Si dangling bond (backed by two Ge and one Si) with added Cl near the interface of HfO2/SiO2 on Si0.75Ge0.25(001) strained to Si, 0.6 Å inside Si0.75Ge0.25 from its lower (001) interface with SiO2 (interface 4)
functional: r2SCAN
remark: one site in one model; shallow levels aren't counted; a lower structure may be missing
stable charge state for EF from EV to EC in Si0.75Ge0.25: 0.00 e

N dangling bond (backed by two Si) with added H near the interface of nitrided SiO2 on Si0.75Ge0.25(110) strained to Si, distance from interface 2 into the Si0.75Ge0.25: 0.2 Å
functional: r2SCAN
remark: one site in one model; shallow levels aren't counted; a lower structure may be missing
stable charge state for EF from EV to EC in Si0.75Ge0.25: 0.00 e